DFT results

1. Ba₂ZnBi₂ [No. 72]: PET-MAD-S 1.6 (machine-learned potential) formation energy from the elements -0.95 eV/atom
2. Y₄Ru₃Ni, (100)-oriented film, about 7 Å thick ({110} on the underlying cubic axes), with Pd for the outermost Ni: r2SCAN calculated electronic band gap 0.00 eV
3. Sn2Se3 [R-3c], (0001) surface, 9.7 Å film: vdW-DF-cx calculated electronic band gap 0.00 eV
4. GaTeSiAs [No. 156], atomically thin sheet, 1 layer: rev-vdW-DF2 (remark: doubtful) ionisation energy 5.57 eV